DFT results

Compound  Space group  Case  Theory  Remark  Result
MgCdCuInSe4  Cm, No. 8  -  r2SCAN  -  highest Γ-point phonon frequency of the simulation cell 307.8 cm⁻¹; energy of mixing ΔE_mix (reference states: Mg2CuInSe4 and Cd2CuInSe4, both in space group Cm) 0.119 meV/atom
MgIn2S2Te2  C2, No. 5  -  r2SCAN  -  highest Γ-point phonon frequency of the simulation cell 317.4 cm⁻¹
LiSi2P3  Imm2, No. 44  -  PET-MAD-S 1.6 (machine-learned potential)  -  highest Γ-point phonon frequency of the simulation cell 515.6 cm⁻¹
YZrSn2  Pm, No. 6  -  PET-MAD-S 1.6 (machine-learned potential)  -  highest Γ-point phonon frequency of the simulation cell 209.2 cm⁻¹
MgNiO2  Pmmm, No. 47  [001] axis strained by -4.5%, remaining dimensions unchanged  PBEsol  -  highest Γ-point phonon frequency of the simulation cell 658.0 cm⁻¹; largest on-site spin moment 1.246 Bohr magnetons; strain energy 24.57 meV/atom; applied uniaxial stress (σ > 0 for tension) -21.31 GPa
KAlTe2  I4/mcm, No. 140  -  HSE06  -  highest Γ-point phonon frequency of the simulation cell 348.9 cm⁻¹
Fr2Na3BrCl4  Cm, No. 8  -  r2SCAN  -  highest Γ-point phonon frequency of the simulation cell 203.5 cm⁻¹; energy of mixing ΔE_mix (reference states: Fr2Na3Br5 and Fr2Na3Cl5, both in space group C2/m) 2.843 meV/atom
RbSnInBr4Cl2  C2, No. 5  -  PBEsol  -  highest Γ-point phonon frequency of the simulation cell 230.0 cm⁻¹
InZr4Cu  P4/mmm, No. 123  -  PET-OMat-S (machine-learned potential)  -  highest Γ-point phonon frequency of the simulation cell 193.1 cm⁻¹
ordered GaBr0.5Cl0.5  Amm2, No. 38  -  LDA  doubtful: it relaxed to a cell whose proportions differ from the given one's by over 8%  highest Γ-point phonon frequency of the simulation cell 319.2 cm⁻¹
Ti3SnO8  C222  -  PET-OMat-S (machine-learned potential)  -  highest Γ-point phonon frequency of the simulation cell 773.8 cm⁻¹; energy of mixing ΔE_mix (reference states: TiO2 and SnO2, both in space group I41/amd) 23.39 meV/atom
Cd3HgS4  P-43m  -  PBEsol  -  highest Γ-point phonon frequency of the simulation cell 284.2 cm⁻¹; energy of mixing ΔE_mix (reference states: CdS and HgS, both in space group F-43m) 2.326 meV/atom
In2PN  P-4m2, No. 115  -  PBEsol  -  highest Γ-point phonon frequency of the simulation cell 453.5 cm⁻¹; energy of mixing ΔE_mix (reference states: InP and InN, both in space group F-43m) 144.7 meV/atom
SrCa3Sn2O8  Pm, No. 6  -  r2SCAN  -  highest Γ-point phonon frequency of the simulation cell 616.9 cm⁻¹; energy of mixing ΔE_mix (reference states: Ca2SnO4 and Sr2SnO4, both in space group Pbam) 6.891 meV/atom
ordered Ga0.75Al0.25As  Amm2, No. 38  -  r2SCAN  -  highest Γ-point phonon frequency of the simulation cell 368.1 cm⁻¹
spinel ZnIn2O4  -  -  PBEsol  -  highest Γ-point phonon frequency of the simulation cell 576.0 cm⁻¹
LaYInGe  Amm2, No. 38  -  MACE-MPA-0 (machine-learned potential)  -  highest Γ-point phonon frequency of the simulation cell 154.2 cm⁻¹
InGaB2Sb4  Amm2  -  PET-OMat-S (machine-learned potential)  -  highest Γ-point phonon frequency of the simulation cell 482.5 cm⁻¹
Ga4AlAs5  I-4  -  r2SCAN  -  highest Γ-point phonon frequency of the simulation cell 350.7 cm⁻¹
ordered Si0.5Sn0.5  C2/c, No. 15  -  PBEsol  -  highest Γ-point phonon frequency of the simulation cell 472.7 cm⁻¹
ZrVBr6  P-31m  at 1.5 GPa  rVV10  -  highest Γ-point phonon frequency of the simulation cell 266.6 cm⁻¹; largest on-site spin moment 2.355 Bohr magnetons
LaBr3  Cmcm, No. 63  -  rVV10  -  highest Γ-point phonon frequency of the simulation cell 158.2 cm⁻¹
Mg2NiO3  Immm  -0.5% uniaxial strain along [100]  HSE06  -  highest Γ-point phonon frequency of the simulation cell 582.2 cm⁻¹; largest on-site spin moment 1.717 Bohr magnetons; strain energy 0.226 meV/atom; applied uniaxial stress (σ > 0 for tension) -1.593 GPa
Rb2MnGeS4  I-42m  on the lattice of Rb2MnSnS4  HSE06  -  highest Γ-point phonon frequency of the simulation cell 389.9 cm⁻¹; largest on-site spin moment 4.549 Bohr magnetons